HSE run on ZnSiSb2 [I-42d], As on the Sb site, 1 in 32 finished: substitution energy = -0.4 eV
GGA-PBEsol run on ZrCuGeAs [P4/nmm], Ag on the Cu site, 1 in 8 finished: substitution energy = 0.6 eV
r²SCAN run on AgBiCr2O8 [I-4], vanadium on the Cr site (site 1 of 2), 1 in 8 (remark: doubtful) finished: substitution energy = -0.9 eV
SOGGA run on ordered In0.75Ga0.25As0.75Sb0.25 [Pm], Zn on the In site (next to 2 As and 2 Sb), 1 in 12 finished: substitution energy = 0.2 eV